Computed values

crystal  functional  remark  result
glassy aluminum hafnium strontium oxynitride (Hf/(Al+Hf+Sr) = 0.17, Sr/(Al+Hf+Sr) = 0.06, N/(N+O) = 0.07)  r2SCAN+rVV10  a learned potential made the glass; this method failed its lab check; its conductivities tend to be low  Allen-Feldman thermal conductivity (600 K) 1.28 W/(m K)
glassy silicon oxynitride (N/(N+O) = 0.75)  r2SCAN+rVV10  a learned potential made the glass; this method failed its lab check; its conductivities tend to be low  Allen-Feldman thermal conductivity (100 K) 0.474 W/(m K); Allen-Feldman thermal conductivity (150 K) 0.768 W/(m K); Allen-Feldman thermal conductivity (200 K) 0.997 W/(m K); Allen-Feldman thermal conductivity (250 K) 1.17 W/(m K); Allen-Feldman thermal conductivity (400 K) 1.48 W/(m K); Allen-Feldman thermal conductivity (500 K) 1.60 W/(m K)
glassy Si0.92Ti0.08Ox  r2SCAN+rVV10  a learned potential made the glass; this method failed its lab check; its conductivities tend to be low  Allen-Feldman thermal conductivity (100 K) 0.463 W/(m K); Allen-Feldman thermal conductivity (150 K) 0.641 W/(m K); Allen-Feldman thermal conductivity (200 K) 0.763 W/(m K); Allen-Feldman thermal conductivity (250 K) 0.851 W/(m K); Allen-Feldman thermal conductivity (400 K) 1.01 W/(m K); Allen-Feldman thermal conductivity (500 K) 1.06 W/(m K)
glassy silicon aluminum oxynitride (Al/(Si+Al) = 0.34, N/(N+O) = 0.4)  r2SCAN+rVV10  a learned potential made the glass; this method failed its lab check; its conductivities tend to be low  Allen-Feldman thermal conductivity (100 K) 0.471 W/(m K); Allen-Feldman thermal conductivity (150 K) 0.728 W/(m K); Allen-Feldman thermal conductivity (200 K) 0.921 W/(m K); Allen-Feldman thermal conductivity (250 K) 1.06 W/(m K); Allen-Feldman thermal conductivity (400 K) 1.32 W/(m K); Allen-Feldman thermal conductivity (500 K) 1.40 W/(m K)
glassy Sb0.47Te0.38Ge0.15  r2SCAN+rVV10  a learned potential made the glass; this method failed its lab check; its conductivities tend to be low  Allen-Feldman thermal conductivity (100 K) 0.152 W/(m K); Allen-Feldman thermal conductivity (150 K) 0.158 W/(m K); Allen-Feldman thermal conductivity (200 K) 0.160 W/(m K); Allen-Feldman thermal conductivity (250 K) 0.161 W/(m K); Allen-Feldman thermal conductivity (400 K) 0.162 W/(m K); Allen-Feldman thermal conductivity (500 K) 0.163 W/(m K)
glassy Mg0.29Zn0.29Ga0.23Hf0.19O1.3  r2SCAN+rVV10  a learned potential made the glass; this method failed its lab check; its conductivities tend to be low  Allen-Feldman thermal conductivity (100 K) 0.411 W/(m K); Allen-Feldman thermal conductivity (150 K) 0.566 W/(m K); Allen-Feldman thermal conductivity (200 K) 0.676 W/(m K); Allen-Feldman thermal conductivity (250 K) 0.753 W/(m K); Allen-Feldman thermal conductivity (400 K) 0.873 W/(m K); Allen-Feldman thermal conductivity (500 K) 0.909 W/(m K)
glassy SiB (atomic ratio Si:B = 40:60, 2.282 g/cm3)  r2SCAN+rVV10  a learned potential made the glass; this method failed its lab check; its conductivities tend to be low  Allen-Feldman thermal conductivity (100 K) 0.403 W/(m K); Allen-Feldman thermal conductivity (150 K) 0.578 W/(m K); Allen-Feldman thermal conductivity (200 K) 0.688 W/(m K); Allen-Feldman thermal conductivity (250 K) 0.757 W/(m K); Allen-Feldman thermal conductivity (400 K) 0.856 W/(m K); Allen-Feldman thermal conductivity (500 K) 0.884 W/(m K)
glassy Ge0.38Te0.32Ga0.3  r2SCAN+rVV10  a learned potential made the glass; this method failed its lab check; its conductivities tend to be low  Allen-Feldman thermal conductivity (100 K) 0.197 W/(m K); Allen-Feldman thermal conductivity (150 K) 0.213 W/(m K); Allen-Feldman thermal conductivity (200 K) 0.219 W/(m K); Allen-Feldman thermal conductivity (250 K) 0.223 W/(m K); Allen-Feldman thermal conductivity (400 K) 0.227 W/(m K); Allen-Feldman thermal conductivity (500 K) 0.228 W/(m K)
glassy In0.64Hf0.19Si0.17O1.68  r2SCAN+rVV10  a learned potential made the glass; this method failed its lab check; its conductivities tend to be low  Allen-Feldman thermal conductivity (600 K) 0.790 W/(m K)
glassy Ta0.71Zr0.18Al0.06Si0.05O2.33  r2SCAN+rVV10  a learned potential made the glass; this method failed its lab check; its conductivities tend to be low  Allen-Feldman thermal conductivity (600 K) 0.840 W/(m K)
glassy Zr0.36Al0.26Nb0.23Y0.15O1.91  r2SCAN+rVV10  a learned potential made the glass; this method failed its lab check; its conductivities tend to be low  Allen-Feldman thermal conductivity (100 K) 0.462 W/(m K); Allen-Feldman thermal conductivity (150 K) 0.663 W/(m K); Allen-Feldman thermal conductivity (200 K) 0.811 W/(m K); Allen-Feldman thermal conductivity (250 K) 0.917 W/(m K); Allen-Feldman thermal conductivity (400 K) 1.09 W/(m K); Allen-Feldman thermal conductivity (500 K) 1.15 W/(m K)
glassy silicon-carbon-nitrogen-hydrogen (16 at.% Si, 51 at.% C, 13 at.% N and 20 at.% H, 2.572 g/cm3)  r2SCAN+rVV10  a learned potential made the glass; the alloy has partly unmixed; this method failed its lab check; its conductivities tend to be low  Allen-Feldman thermal conductivity (600 K) 1.67 W/(m K)
amorphous Zn55Al26In13Si6 oxide  r2SCAN+rVV10  a learned potential made the glass; this method failed its lab check; its conductivities tend to be low  Allen-Feldman thermal conductivity (100 K) 0.410 W/(m K); Allen-Feldman thermal conductivity (150 K) 0.540 W/(m K); Allen-Feldman thermal conductivity (200 K) 0.630 W/(m K); Allen-Feldman thermal conductivity (250 K) 0.693 W/(m K); Allen-Feldman thermal conductivity (400 K) 0.793 W/(m K); Allen-Feldman thermal conductivity (500 K) 0.824 W/(m K)
glassy silicon lanthanum aluminum oxynitride (La/(Si+La+Al) = 0.19, Al/(Si+La+Al) = 0.14, N/(N+O) = 0.6)  r2SCAN+rVV10  a learned potential made the glass; this method failed its lab check; its conductivities tend to be low  Allen-Feldman thermal conductivity (600 K) 1.17 W/(m K)
amorphous Si47N43O10 at 2.589 g/cm³  r2SCAN+rVV10  a learned potential made the glass; this method failed its lab check; its conductivities tend to be low  Allen-Feldman thermal conductivity (600 K) 1.31 W/(m K)
glassy Si0.55K0.3Na0.15O1.33  r2SCAN+rVV10  a learned potential made the glass; this method failed its lab check; its conductivities tend to be low  Allen-Feldman thermal conductivity (600 K) 0.695 W/(m K)